| Compound | System | Functional | Remark | Relative energy of substitutional Zr, referenced to the most stable Zr state there [eV] | Relative energy of the substitutional Zr–vacancy pair on Ir sites, referenced to the most stable Zr state there [eV] |
|---|---|---|---|---|---|
| Zr diffusion along the coincident-site Ir(111)/SiO₂(0001) heterointerface (O-terminated α-quartz SiO₂) | near-coincidence 13:4 cell, rotated through 13.9°, SiO₂ layer under -0.4% and -0.4% in-plane strain | RPBE | the same calculation in r2SCAN missed its lab check; an idealized interface | 0.08 | 0.00 |